According to LAK on r²SCAN geometries, a Zn atom (bonded to 4 O; 3.82 Å from the defect) at an O vacancy (charge +2; the missing O was bonded to 2 In and 1 Ga; nearest metals In at 2.6 Å, In at 2.6 Å, Zn at 2.8 Å, In at 2.9 Å and Ga at 3.1 Å) in melt-quenched amorphous InGaZnO$_{4}$ (quench rate 270 K/ps) (remark: such values missed their lab check; a learned potential made the glass) has a ⁶⁷Zn quadrupole coupling C_Q (eQV_zz/h) of 43.8 MHz.